First-principles data

crystal, symmetry, system, method, remark, surface energy σ [J/m^2]
CsRbTe3, Cmc21, "(110)-oriented surface, 13.7 Å thick", AM05, doubtful: it includes the strain energy of another functional's geometry, 0.14
CaCuSb, P63/mmc, "(11-20)-oriented surface, 6.6 Å thick", HSE03+SOC, doubtful: it includes the strain energy of another functional's geometry, 0.90
AuAsO4, I-4, "(100)-oriented surface, 9.0 Å thick", r2SCAN+D3(BJ), -, 0.60
CaNi2P4, Fddd, "(010)-oriented surface, 9.2 Å thick", DFT-r2SCAN, -, 1.08
Pb3Sn2Se4Te, R3m, "(11-20)-oriented surface, 4.3 Å thick", DFT-PBEsol, -, 0.25
YAgSe2, P-421m, "(100)-oriented surface, 16.6 Å thick", DFT (LDA), doubtful: it includes the strain energy of another functional's geometry, 0.70
ScAgZn2, Fm-3m, "(110)-oriented surface, 4.5 Å thick", DFT (LDA), doubtful: it includes the strain energy of another functional's geometry, 1.54
Zr5Se4, I4/m, "(110)-oriented surface, 7.3 Å thick", DFT-r2SCAN, -, 0.54
MoRh2Zn, P4/mmm, "(110)-oriented surface, 5.9 Å thick", PET-OMAD-S (machine-learned potential), -, 2.44
ZrOsAs, P-62m, "(10-10)-oriented surface, 22.7 Å thick", GAM, doubtful: it includes the strain energy of another functional's geometry, 2.32
KAgSe, P4/nmm, "(100) surface, 17.8 Å film", HSEsol, doubtful: it includes the strain energy of another functional's geometry, 0.38
La2Fe2Al2C, C2/m, "(010)-oriented surface, 10.5 Å thick", DFT-r2SCAN, -, 1.67
Mg3Y3CuSi2, P-62m, "(10-10)-oriented surface, 12.4 Å thick", DFT-r2SCAN, -, 1.36
Co5Pd, P-3m1, "(10-10)-oriented surface, 13.1 Å thick", DFT-r2SCAN, -, 2.09
Pd6AuSb2, C2/m, "(010)-oriented surface, 8.3 Å thick", DFT-PBEsol, -, 1.27
YCoSn, Pnma, "(100)-oriented surface, 3.6 Å thick", DFT (LDA), doubtful: it includes the strain energy of another functional's geometry, 1.40